Computed values

BiMgF<sub>6</sub> (space group R-3)
functional: r2SCAN meta-GGA
closest Mg–F contact distance: 1.98 Å
closest Bi–F contact distance: 2.14 Å

CuGaCl<sub>4</sub> (space group P-42c), neutral Ga vacancy (V<sub>Ga</sub>), μ_Ga at the Ga-rich limit
functional: r2SCAN meta-GGA
formation enthalpy: 2.8 eV

Ba<sub>6</sub>PtS (space group R-3)
functional: r2SCAN meta-GGA
product of resistivity and electron mean free path along the least favourable axis: 121 ×10⁻¹⁶ Ω m²
transport spin polarization P<sub>t</sub>: 19 %

BaMnAsO<sub>6</sub> (space group P312)
functional: r2SCAN+U
single-axis rms displacement u<sub>rms</sub> (Ba, 298 K): 0.096 Å
single-axis rms displacement u<sub>rms</sub> (Mn, 298 K): 0.077 Å
single-axis rms displacement u<sub>rms</sub> (As, 298 K): 0.078 Å
single-axis rms displacement u<sub>rms</sub> (O, 298 K): 0.094 Å

Hg<sub>2</sub>GeO<sub>4</sub> (space group Fddd), vanadium incorporated on the Ge sublattice
functional: r2SCAN+rVV10 with HSE06 band edges
(+1/0) charge transition level above the VBM: 2.24 eV

skutterudite cobalt triarsenide, As vacancy (V<sub>As</sub>)
functional: HSE06 hybrid DFT
(−2/−3) charge transition level above the VBM: 0.29 eV
(−2/−3) charge transition level below the CBM: 0.32 eV

Ti<sub>3</sub>NbIr<sub>2</sub> (space group Cmmm)
functional: r2SCAN meta-GGA
Ir quadrupolar coupling constant C<sub>Q</sub> (absolute value): 276 MHz
max. NQR freq. (Ir): 138 MHz

AgAuBr2F3 (space group P-1)
functional: r2SCAN meta-GGA
electric field gradient V<sub>zz</sub> at Au: -6.73 ×10²¹ V/m²
asymmetry parameter η of the Au EFG tensor: 0.06
Au quadrupolar coupling constant C<sub>Q</sub> (absolute value): 89.1 MHz
max. NQR freq. (Au): 44.6 MHz

LiZn(CO<sub>3</sub>)(OH) (space group Pmn2<sub>1</sub>), calculated at 300 K
functional: r2SCAN meta-GGA
4ph percentage of the scattering rate of heat-carrying modes: 15
percentage of lattice thermal conductivity from wave-like tunnelling: 3

CrRh<sub>5</sub>Ir<sub>2</sub> (space group I4/mmm)
functional: r2SCAN meta-GGA
Ir quadrupolar coupling constant C<sub>Q</sub> (absolute value): 31.3 MHz
max. NQR freq. (Ir): 15.7 MHz

SrTaNbIr<sub>2</sub> (space group I-4m2)
functional: r2SCAN meta-GGA
electric field gradient V<sub>zz</sub> at Ir: -27.7 ×10²¹ V/m²
asymmetry parameter η of the Ir EFG tensor: 0.04
Ir quadrupolar coupling constant C<sub>Q</sub> (absolute value): 547 MHz
max. NQR freq. (Ir): 274 MHz

Mg<sub>2</sub>CrIr<sub>5</sub>B<sub>2</sub> (space group P4/mbm)
functional: r2SCAN meta-GGA
asymmetry parameter η of the Mg EFG tensor: 0.16

Na<sub>3</sub>Ce<sub>3</sub>SnS<sub>8</sub> (space group R-3m)
functional: r2SCAN+rVV10
average net Bader charge per Na atom: 0.86 e
average net Bader charge per Ce atom: 1.90 e
average net Bader charge per Sn atom: 1.57 e
average net Bader charge per S atom: -1.23 e

Sc<sub>3</sub>Ir<sub>2</sub>In (space group P4/mmm), recoil-free γ-ray resonance absorption by iridium-193
functional: r2SCAN meta-GGA
QS(Ir): 1.71 mm/s
electric field gradient V<sub>zz</sub> at Ir: 11.1 ×10²¹ V/m²
asymmetry parameter η of the Ir EFG tensor: 0.00

Nb<sub>4</sub>AuC<sub>2</sub>As (space group P-6m2)
functional: r2SCAN meta-GGA
electric field gradient V<sub>zz</sub> at Au: -32.7 ×10²¹ V/m²
asymmetry parameter η of the Au EFG tensor: 0.00
Au quadrupolar coupling constant C<sub>Q</sub> (absolute value): 433 MHz
max. NQR freq. (Au): 216 MHz
electric field gradient V<sub>zz</sub> at C: 0.09 ×10²¹ V/m²

Sc3RhAu2 (space group P4/mmm), 197Au Mössbauer spectrum
functional: r2SCAN meta-GGA
QS(Au): -0.32 mm/s
electric field gradient V<sub>zz</sub> at Au: -2.99 ×10²¹ V/m²
asymmetry parameter η of the Au EFG tensor: 0.00

Nb<sub>3</sub>CrMn<sub>2</sub> (space group P4/mmm)
functional: r2SCAN meta-GGA
magnetic Curie temperature: 337 K
magnon bandwidth W: 597 meV

Bi(0001) on Sr2TiO4(001) (K2NiF4 structure)
functional: r2SCAN+rVV10 with HSE06 band edges
E<sub>c</sub> − E<sub>F</sub> at the interface: 1.26 eV

post-perovskite calcium tin oxide, free holes
functional: HSE06 + spin-orbit coupling
600 K Seebeck coefficient when doped to 1e+18 carriers per cubic centimeter: 852 μV/K
600 K Seebeck coefficient when doped to 1e+19 carriers per cubic centimeter: 654 μV/K
600 K Seebeck coefficient when doped to 1e+20 carriers per cubic centimeter: 456 μV/K
600 K Seebeck coefficient when doped to 1e+21 carriers per cubic centimeter: 261 μV/K

cubic cadmium telluride, Ti at an interstitial site (Ti<sub>i</sub>)
functional: r2SCAN+rVV10 with HSE06 band edges
remark: further charges may be stable
(+3/+2) charge transition level above the VBM: 0.35 eV
(+3/+2) charge transition level below the CBM: 1.22 eV

Ti<sub>5</sub>Mn<sub>2</sub>Ga (space group I4/mmm)
functional: r2SCAN + spin-orbit coupling
Mn orbital magnetic moment (spin quantization axis along c): 0.013 μ_B
orbital moment of Mn for a-axis magnetisation: 0.014 μ_B

cubic double perovskite strontium aluminum niobate, antisite Al on the Nb sublattice (Al<sub>Nb</sub>), in the growth limit that most favours this defect
functional: r2SCAN with HSE06 band edges
energy of defect formation with the Fermi level at the gap centre: -0.21 eV

CuAl<sub>3</sub>Se<sub>5</sub> (space group P1)
functional: r2SCAN meta-GGA
rms displacement u<sub>rms</sub> of Se along [100] at T = 298 K: 0.099 Å
root-mean-square displacement of selenium atoms along b at 298 K: 0.099 Å
298 K rms displacement ⟨u_c²⟩^(1/2) of selenium atoms: 0.097 Å

CaBi<sub>2</sub>F<sub>12</sub> (space group P-1), free holes
functional: HSE06 + spin-orbit coupling
remark: The holes are so heavy that they may hop rather than move in bands, which the calculation assumes
300 K Seebeck coefficient when doped to 1e+18 carriers per cubic centimeter: 834 μV/K
300 K Seebeck coefficient when doped to 1e+19 carriers per cubic centimeter: 636 μV/K
300 K Seebeck coefficient when doped to 1e+20 carriers per cubic centimeter: 438 μV/K
300 K Seebeck coefficient when doped to 1e+21 carriers per cubic centimeter: 244 μV/K

alpha-quartz SiO2 (space group P3221), Al on Si's site next to C on O's site
functional: HSE06 hybrid DFT
remark: Al_Si–C_O(-1) is lower with its parts further apart
complex binding energy (Fermi energy at mid-gap, positive means attraction): -0.42 eV

cubic GaSb (100) on top of tetragonal InGaSb<sub>2</sub> (001) [zincblende (100)], fit 4
functional: HSE06 hybrid DFT
remark: not checked against measurements
valence band offset (film relative to the substrate): -0.09 eV

K2MnCr2Se6 (space group C2/m)
functional: r2SCAN + spin-orbit coupling
local orbital moment on Mn with [0.36 0 1] as the spin quantisation axis: 0.029 μ_B
local orbital moment on Cr with [0.36 0 1] as the spin quantisation axis: 0.003 μ_B
orbital moment μ<sub>L</sub> of Mn for b-axis magnetisation: 0.026 μ_B
orbital moment μ<sub>L</sub> of Cr for b-axis magnetisation: -0.002 μ_B

LaAuIn<sub>4</sub> (space group Cmcm)
functional: r2SCAN meta-GGA
electric field gradient V<sub>zz</sub> at Au: 2.35 ×10²¹ V/m²
asymmetry parameter η of the Au EFG tensor: 0.43

CaIrO3-type iron sesquioxide
functional: r2SCAN + spin-orbit coupling
MAE per unit volume: 1.00 MJ/m³
magnetic anisotropy ΔE: 0.15 meV per magnetic atom
experiment: Fe2O3 (inverse spinel, Fd-3m): magnetic anisotropy constant = -0.00464 MJ/m³

beta-La<sub>2</sub>WO<sub>6</sub> (space group P2<sub>1</sub>2<sub>1</sub>2<sub>1</sub>), antisite W on the La sublattice (W<sub>La</sub>), 4a position (0.07, 0.08, 0.92), optimal growth conditions for forming this defect
functional: r2SCAN with HSE06 band edges
remark: further charges may be stable
energy of defect formation with the Fermi level at the gap centre: -1.02 eV

AgBiP<sub>2</sub>Se<sub>6</sub> (space group R-3), I incorporated on the Se sublattice (I<sub>Se</sub>), crystallographic site 18f, atomic coordinates (0.0, 0.37, 0.63)
functional: HSE06 hybrid DFT
remark: further charges may be stable
(+1/−1) charge transition level above the VBM: 1.08 eV
(+1/−1) charge transition level below the CBM: 0.96 eV

Zr<sub>2</sub>Pd<sub>2</sub>Au (space group Cmcm)
functional: r2SCAN meta-GGA
electric field gradient V<sub>zz</sub> at Au: -10.7 ×10²¹ V/m²
asymmetry parameter η of the Au EFG tensor: 0.06
Au quadrupolar coupling constant C<sub>Q</sub> (absolute value): 142 MHz
max. NQR freq. (Au): 70.9 MHz